Computed values

heterostructure of SiO2 on 4H-SiC with (11-20) substrate orientation, Si atom (bonded to 2 O at 1.64 to 1.68 Å, 1 C at 1.94 Å and 1 Si at 2.52 Å; 1.5 Å from the defect's centre; 0.9 Å into the amorphous SiO2 from the interface) at an O vacancy (charge 0; 2.2 Å into the amorphous SiO2 from the interface) in a stack | PBEsol ΔSCF on HSE06 geometries (remark: atoms' shifts narrowly missed their lab check; one small model of the interface; the frozen core made Si's shifts 12% too large in test molecules) | core-level Si 2p binding-energy shift (relative to the same atom without the defect): -0.39 eV | initial-state part of the Si 2p shift (relative to the same atom without the defect): 0.07 eV | final-state (screening) part of the Si 2p shift (relative to the same atom without the defect): -0.46 eV